1. (110)-oriented silicon in which every top surface atom carries one H atom, etch step (*Si)(*SiH)2SiCl + H2O(g) → (*Si)(*SiH)SiCl(OH) + *SiH2 (H2O breaking the Si-Si chain bond), lateral cell size: 1.25 nm²: HSE06-D3(BJ)//r2SCAN+rVV10 with a ωB97M-V cluster correction (remark: not checked against measurements) adsorption energy before reaction (negative if bound) -0.17 eV, reaction energy (from the separated reactants to the product) 0.47 eV
2. α-quartz SiO2(0001) with a silanol number of 9.7 OH/nm² (all geminal), etch step (*O)Si(OH)3 + H2O(g) → *OH + Si(OH)4(g) (H2O breaking the last Si-O back bond; once the site has reacted with 1 H2O), lateral cell size: 1.44 nm²: HSE06-D3(BJ)//r2SCAN+rVV10 with a CCSD(T) cluster correction (remark: not checked against measurements) adsorption energy before reaction (negative if bound) -0.62 eV, reaction energy (from the separated reactants to the separated products) 1.14 eV, reaction energy (from the separated reactants to the adsorbed products, before desorption) -0.28 eV